CdYCsSe3 [Cmcm, orthorhombic]
functional: PET-OMat-S+D3(BJ) (machine-learned potential)
formation energy per atom: -1.38 eV/atom

B20 CoSi [P213]
functional: LDA
remark: doubtful: it includes the strain energy of another functional's geometry
formation energy per atom: -0.64 eV/atom
experimental value: formation enthalpy = -100 kJ/mol (298 K)

NbTiSrBaO6 [Pmmm, orthorhombic]
functional: vdW-DF
remark: doubtful: it includes the strain energy of another functional's geometry
formation energy per atom: -3.29 eV/atom

GaAl5N4As2 [P31m, trigonal]
functional: PET-OMat-S (machine-learned potential)
formation energy per atom: -0.69 eV/atom